Q: What does r2SCAN on r2SCAN+rVV10 geometries give for the reaction Si-O + HCl → Si-Cl + H-O of one molecule with one Si-O bond in amorphous Hf2Si2O5N2 (at one 1.62 Å bond picked as typical, with the attacked Si bonded to 4 O, and the leaving O to 1 Si and 2 Hf at angles of 125° and 126° to the bond) (remark: the same calculation in r2SCAN+rVV10 missed its lab check on reaction energies; a learned potential made the glass; other bonds change too; the search is unsure in glasses with a metal; the molecule falls apart with no barrier; the attacked bond doesn't fully break)?
A: The ΔE_rxn (vs. free molecule + empty glass, negative = favourable) is 2.95 eV.

Task: estimate the r2SCAN molecular dynamics result for a primary knock-on tungsten atom in S2W (2H polytype, 6-fold S-coordinated, 150-atom supercell at 0 K, r2SCAN+rVV10 lattice constants, recoil ~3° off a bond axis, pointing towards that neighbour, 3° from the nearest bond direction, 130° from the c axis, impact parameter 0.1 Å to the S atom 2.4 Å ahead).
Answer: peak kinetic energy of the most energetic secondary recoil for a primary recoil of 6.91 eV 1.8 eV, peak kinetic energy of the most energetic secondary recoil for a primary recoil of 11.9 eV 3.4 eV, peak kinetic energy of the most energetic secondary recoil for a primary recoil of 17.2 eV 5.3 eV, peak kinetic energy of the most energetic secondary recoil for a primary recoil of 20.6 eV 6.6 eV, peak kinetic energy of the most energetic secondary recoil for a primary recoil of 24.8 eV 8.3 eV and peak kinetic energy of the most energetic secondary recoil for a primary recoil of 27.1 eV 9.2 eV

Q: What does r²SCAN give for an O vacancy with added F near the interface of amorphous SiO2 on amorphous InGaZnO4 (3.3 Å into the amorphous InGaZnO4 from interface 1) (remark: one site in one model; includes a wider rearrangement of the stack; a lower structure may be missing; not checked against measurements)?
A: The E_bind (> 0 if bound) relative to interstitial F 5.1 Å into amorphous InGaZnO4, EF at VBM (a-InGaZnO4) is 1.42 eV.

Q: What does ωB97M-V//r2SCAN+rVV10 with a CCSD(T) cluster correction give for the etch step (*N)2(*NH)Si(NH2) + HF(g) + HF(g) → (*N)(*NH)SiF(NH2) + *NH + HF(g) (HF breaking the Si-N back bond (to *N), with a second HF as the proton's relay) on β-Si3N4(0001) with 6.0 NH2 and 6.0 NH per nm² (1.50 nm² cell) (remark: r2SCAN+rVV10 missed its lab check on barriers; a better way to the gas may need less; a higher saddle may lie on the way; the saddle covers only a later part of the step)?
A: The largest cumulative energy rise from any state to a later one on the reaction and desorption pathway is 1.98 eV.

Task: estimate the HSE06 result for Ge on Si's site next to interstitial Li in α-quartz SiO2 (P3221) (in its lowest form at each charge) (remark: not checked against measurements).
Answer: formation enthalpy change ΔHf of the defect (q = -1, EF = E_VBM) at -1.5% hydrostatic volumetric strain 110 meV, formation enthalpy change ΔHf of the defect (q = -1, EF = E_VBM) at +1.5% hydrostatic volumetric strain -101 meV, change in defect formation energy at -2% biaxial strain in the (001) plane for charge state -1, with the Fermi level at the VBM 338 meV, change in defect formation energy at +2% biaxial strain in the (001) plane for charge state -1, with the Fermi level at the VBM -282 meV, formation energy at -1% strain under [100] uniaxial stress relative to the unstrained crystal, charge state -1, energetically most favourable orientation, Fermi level at the valence band maximum 28 meV and formation energy at +1% strain under [100] uniaxial stress relative to the unstrained crystal, charge state -1, energetically most favourable orientation, Fermi level at the valence band maximum -121 meV

Q: What does r2SCAN on r2SCAN+rVV10 geometries give for a C atom (in C8H26HfN4; bonded to 3 H and N; one of 8 alike) of reacted Hf(NMe2)4 (turned into C8H26HfN4 (with H2 from the slab, on O)) on hydroxylated monoclinic ZrO2(001), with 7.5 bridging OH per nm² (coverage 0.93 per nm²) (remark: other products may be lower)?
A: The Bader atomic charge q(C) in the electronic ground state is 0.44 e, the final-state Bader charge of C, including the core-hole charge is -0.72 e, the screening electrons gained by the adsorbate with the core hole (Bader count, which overstates charge transfer) is 0.15 and the range (max − min) of C 1s shifts over like atoms in the initial-state approximation is 0.46 eV.

Task: estimate the HISS + transition-state theory with a kT/h prefactor result for near-interface oxygen vacancy in a-La2O3/a-SiO2 (1.2 Å into the amorphous SiO2 from interface 1, total charge +1, reaction: Si-H-Si → Si-Si + H on a nearby anion) (remark: one path at one site in one model; not checked against measurements).
Answer: log10(k_forward [s⁻¹]), ZPE included, at 125 °C -14.1 and log10(k_forward [s⁻¹]), ZPE included, at 400 °C -2.8

Q: What does DD-r2SCAN give for a vanadium atom occupying an Al lattice site in rhombohedral AlLaO3 (global-minimum configuration found for each charge state) (remark: rough, as the host's stress is far from linear; the supercell may bias an open shell's anisotropy; not checked against measurements)?
A: The biaxial strain coefficient of the formation energy ((001) plane, tensile strain positive) in charge state +1, Fermi energy at the valence-band maximum is -73 meV/%, the strain derivative of the defect formation energy for uniaxial stress along [100] (tensile strain positive), charge state +1, EF at the VBM, minimum over defect orientations is -21 meV/% and the maximum strain derivative of the defect formation energy over orientations, uniaxial tension along [100], charge state +1, Fermi level at the VBM is -14 meV/%.

Task: estimate the rev-vdW-DF2 result for an ordered monolayer of the carboxylic acid C5H10O2 (R-COOH → RCOO* + ½ H2, R = butyl) on bare tetragonal W2N(001), of the β-Mo2N type (Γ = 3.64 molecules nm⁻², 2/cell).
Answer: N_gauche in the tails 0 per cell, ⟨N_bonds⟩ (molecule–surface) 2 per molecule and bond length ⟨r(O_mol–W_surf)⟩ 2.11 Å

Q: What does RPBE//rev-vdW-DF2 give for Cl_ad on the Si-terminated NiSi2(111) slab already bearing 1.7 PF3 adsorbates per nm² (lateral cell area: 1.15 nm²) (remark: the same calculation in rev-vdW-DF2 missed its lab check on clean surfaces; an adsorbed state may be short-lived)?
A: The chemisorption or physisorption energy (negative if bound) is -3.33 eV and the shift in adsorption energy vs. the clean surface (positive if weaker) is -0.11 eV.

Q: What does RPBE//r2SCAN+rVV10 give for the etch step (*Ge)2(*GeH)Ge(OH) + H2O(g) + H2O(g) → (*Ge)(*GeH)Ge(OH)2 + *GeH + H2O(g) (H2O breaking the Ge-Ge back bond, with a second H2O as the proton's relay) on slab of Ge(100)-(2×1) with one OH and one H bonded to every dimer, OH lining one side of the row and H the other (at the Ge that loses its 2.45 Å bond, starting from O at 1.80 Å and Ge at 2.44, 2.45, 2.52 Å, 1.28 nm² surface cell) (remark: not checked against measurements)?
A: The combined adsorption energy E_ads of both molecules in the pre-reaction complex (negative if favourable) is -0.53 eV, the overall reaction energy (isolated reactants to isolated products) is 0.70 eV, the ΔE (separated reactants → adsorbed products) is 0.71 eV and the E_des of the gaseous product is -0.01 eV.

Task: estimate the harmonic transition-state theory on r2SCAN+rVV10//rev-vdW-DF2 result for the reaction SiHBr* → SiH* + Br* on Si-terminated Mo5Si3(110) (remark: the same calculation in rev-vdW-DF2 missed its lab check on barriers).
Answer: decadic logarithm of the forward rate coefficient in s⁻¹ at 200 °C 6.5, decadic logarithm of the forward rate coefficient in s⁻¹ at 300 °C 7.5, decadic logarithm of the forward rate coefficient in s⁻¹ at 400 °C 8.3 and 300 °C reverse rate constant per site at unit coverages, log10(k/s⁻¹) 2.9

Q: What does PBEsol on HSE06 geometries give for the (V_{O} + Zr_{Hf}) complex in monoclinic HfO2 (#14) (charge -1, spin 1/2, on the O site with 4 Hf at a mean 2.20 Å, about C1 symmetry, nucleus: Hf with 6 O at 2.08 to 2.21 Å, 3.27 Å from the atom with the most spin)?
A: The atomic spin population (Voronoi partitioning) is 0.134 electrons.

Task: estimate the r²SCAN result for an O atom (bonded to 3 Ga; 3.39 Å from the defect) at an O vacancy holding two H (charge 0; as two H on metals; the missing O was bonded to 3 Ga; nearest metals Ga at 1.9 Å, Ga at 2.1 Å, Ga at 2.6 Å, Ga at 3.0 Å and Ga at 3.4 Å) in amorphous Ga-Zn oxide (Ga:Zn = 5:1) (remark: not checked against measurements; a learned potential made the glass; with the core hole its sign may differ).
Answer: ΔEB(O 1s, initial state) with respect to the pristine-film O average -0.12 eV and change in the atom's initial-state O 1s binding energy on introducing the defect -0.22 eV

Q: What does G0W0@ωB97X-D3(BJ)//ωB97X-D3(BJ) give for gaseous In(EtCp)Me2 (name: (ethylcyclopentadienyl)dimethylindium) (remark: not checked against measurements)?
A: The vertical ionization energy from occupied level 8 (counted from the HOMO, degenerate levels as one) is 13.9 eV, the vertical ionization energy from occupied level 9 (counted from the HOMO, degenerate levels as one) is 14.5 eV, the vertical ionization energy from occupied level 10 (counted from the HOMO, degenerate levels as one) is 15.2 eV, the vertical ionization energy from occupied level 11 (counted from the HOMO, degenerate levels as one) is 16.3 eV, the vertical ionization energy from occupied level 12 (counted from the HOMO, degenerate levels as one) is 17.1 eV and the vertical ionization energy from occupied level 13 (counted from the HOMO, degenerate levels as one) is 17.6 eV.

Task: estimate the HSE06 result for the Ta_{Al} defect in α-Al2O3 (charge 0, spin 1, about C3 symmetry, nucleus: Al with 6 O at 1.84 to 1.98 Å, 3.57 Å from the atom with the most spin, mean of 3 alike) (remark: the isotropic part lacks core polarization).
Answer: ²⁷Al isotropic hyperfine coupling constant 10.3 MHz and ²⁷Al dipolar hyperfine coupling b (A∥ = a_iso + 2b) 0.73 MHz